First-principles data

According to HISS, Rh on Ga's site in CuAu-I ordered InGaAs2 [P-4m2] (net spin 1 μB at charge +1 and 2 μB at charge 0) (remark: the spin is unsure; such values missed their lab check) has a vertical emission energy if radiative (electron capture at charge +1) of 0.58 eV and a vertical photoionization energy (hole release from charge +1) of 0.36 eV.
According to HISS, N at an interstitial site (Nᵢ) in ordered Hf₀.₅Zr₀.₅O₂ [Pc] (net magnetization 0 μB (q = +5), 1 μB (q = +4), metastable geometry for q = +5) (remark: a lower electronic state was found; one charge is never the lowest (negative U); an unsure charge correction; a lower structure may be missing; such values missed their lab check) has a vertical emission energy if radiative (electron capture at charge +5) of 4.22 eV.
According to DD-r2SCAN, N replacing O (N_{O}) in monoclinic ZrO₂ [P2₁/c] (O site surrounded by 3 Zr atoms averaging 2.09 Å away, m_tot(q = +4) = 1 μB, m_tot(q = +3) = 0 μB, q = +3 not in its ground-state configuration) (remark: it has rearranged away from the named sites; one charge is never the lowest (negative U); such values missed their lab check) has a vertical emission energy if radiative (electron capture at charge +4) of 1.97 eV and a vertical photoionization energy (electron release from charge +3) of 5.59 eV.
According to HISS, Cu replacing Sn (Cu_{Sn}) in rutile SnO₂ [P4₂/mnm] (net magnetization 4 μB (q = +1), 3 μB (q = 0), metastable geometry for q = 0) (remark: the spin is unsure; such values missed their lab check) has a vertical emission energy if radiative (electron capture at charge +1) of 1.82 eV and a vertical photoionization energy (hole release from charge +1) of 2.23 eV.